cyclo[C(CH3)CH2CH2CH2CH2CH2](ads) on Mo(110) by rev-vdW-DF2 (remark: this method missed its lab check) -> ΔE_form (ref. CH4(g) and H2(g)) 4.25 eV
transformation of Si(OSiH3)3(OP(O)(OH)2) into SiF(OSiH3)2(OP(O)(OH)2) by aqueous HF with SiH3(OH) as the by-product, non-ionized species at 1 mol·L⁻¹ in pure water, solvent not modeled explicitly by ωB97M-V/C-PCM//B3LYP-D4 (remark: checked against only a few measurements) -> Gibbs free energy change for the reaction at 25 °C -20.6 kJ mol⁻¹
F-covered Al(110) at a coverage of 13.3 F atoms/nm², starting from the clean surface, reaction 1/2 F2(g) → F(surface), surface area of 0.90 nm² per cell by r2SCAN+rVV10 (remark: this method missed its lab check; a rebuilt layer, which a real surface needn't reach) -> integral reaction energy at this coverage, averaged from zero coverage -4.82 eV, average ΔE of reaction over the coverage range from 8.9 per nm² to the present coverage -4.88 eV
bare Ru(0001) surface, reaction RuO4 → RuO3* + O* at a full inhibitor layer of hexafluoroacetylacetone (enol) (bound by Hhfac → C5HO2F6* + ½ H2; 2.5 per nm²), less one molecule per cell,, supercell area 1.57 nm², p_gas = 10 Pa by transition-state theory on optB88-vdW//r2SCAN+rVV10 (remark: not checked against measurements; from a constrained structure, not a true saddle; the inhibitors move aside, over an unknown barrier; with estimated vibrations) -> Arrhenius activation energy of the reaction from the adsorbed state at 250 °C 0.49 eV, log10 k_fwd (k_fwd in s⁻¹, adsorbed reactant) at 250 °C 8.4, log10 of the reverse rate constant in s⁻¹ at 250 °C 4.6, log10 of the reaction probability at 250 °C 0.0